First-principles data

When a single K atom adsorbed on free-standing pentagonal PdSe2 monolayer is calculated with r2SCAN+rVV10 (remark: not checked against measurements), the defect formation energy in the neutral charge state, with the K chemical potential set by bcc K is -1.22 eV. We ran r2SCAN+rVV10 on substitutional Bi on the Mo site in freestanding 2H-MoTe2 monolayer (remark: not checked against measurements) and found that its formation energy when neutral (from solid Bi and bcc Mo) is 3.68 eV. When an adatom of Au on free-standing monolayer BiOCl is calculated with rev-vdW-DF2 (remark: depends on the cell's size; the same atoms are lower as another defect; not checked against measurements), the uncharged-defect formation energy (μ_Au from bulk fcc Au) is 2.47 eV. We ran rev-vdW-DF2 on vacancy–substitutional complex V_S–Al_W in a freestanding 2H-WS2 sheet (remark: not checked against measurements) and found that its formation energy when neutral (from fcc Al, bcc W and α-S) is 4.86 eV. We ran HSE06 on OH occupying one tellurium site in suspended monolayer GaTe (remark: a lower bound, as the guest's own compounds aren't counted; not checked against measurements) and found that its E_f(q=0) under Ga-rich conditions with O and H from O2 and H2 gas, respectively is -1.60 eV and its E_f(q=0) under Te-rich conditions with O and H from O2 and H2 gas, respectively is -0.67 eV. When free-standing 2H-MoS2 monolayer with Te replacing one S atom and a neighbouring S atom missing from the same plane is calculated with HSE06 (remark: not checked against measurements), the E_f^0 referenced to solid tellurium and α-sulfur is 3.91 eV. When Se-substitutional Pt in freestanding ML InSe is calculated with rev-vdW-DF2 (remark: a lower bound, as the guest's own compounds aren't counted; not checked against measurements), the E_form of the neutral defect, In-rich, Pt reference: fcc bulk is 1.21 eV and the E_form of the neutral defect, Se-rich, Pt reference: fcc bulk is 2.10 eV. We ran r2SCAN+rVV10 on Al_S defect in a free-standing 1T-HfS2 monolayer (remark: depends on the cell's size; a lower bound, as the guest's own compounds aren't counted; not checked against measurements) and found that its E_form of the neutral defect, Hf-rich, Al reference: fcc bulk is 2.39 eV and its E_form of the neutral defect, S-rich, Al reference: fcc bulk is 4.99 eV. When aluminum interstitial embedded in the layer of an unsupported 2H-MoSe2 monolayer is calculated with HSE06 (remark: the same atoms are lower as another defect; not checked against measurements), the uncharged-defect formation energy (μ_Al from bulk fcc Al) is 3.70 eV. When Sn on W's site beside an adatom of H in free-standing monolayer 2H-WSe2 is calculated with r2SCAN+rVV10 (remark: the same atoms are lower as another defect; not checked against measurements), the formation energy when neutral (from α-Sn, H2 gas and bcc W) is 4.47 eV. When Co on Pd's site in free-standing monolayer PdS2 (pentagonal) is calculated with rev-vdW-DF2 (remark: a lower bound, as the guest's own compounds aren't counted; not checked against measurements), the E_form (neutral, S-rich, hcp Co reservoir) is -0.08 eV and the E_form (neutral, Pd-rich, hcp Co reservoir) is 0.50 eV. We ran r2SCAN+rVV10 on In_ad on free-standing ML GaS (remark: not checked against measurements) and found that its formation energy in the neutral charge state (μ_In from bulk In) is 1.83 eV. We ran r2SCAN+rVV10 on Pt adatom on freestanding monolayer 1T-PtS2 (remark: not checked against measurements) and found that its uncharged-defect formation energy (μ_Pt from bulk fcc Pt) is 2.56 eV, its E_form of the neutral defect, Pt-rich is 2.56 eV and its E_form of the neutral defect, S-rich is 3.66 eV. When an adatom of Al on the Se face on free-standing monolayer MoSSe (Janus 2H) is calculated with rev-vdW-DF2 (remark: depends on the cell's size; not checked against measurements), the uncharged-defect formation energy (μ_Al from bulk fcc Al) is 2.09 eV. We ran HSE06 on As on Se's site in free-standing monolayer GaSe (remark: not checked against measurements) and found that its charge-neutral formation energy, solid As and solid Se references is 1.85 eV.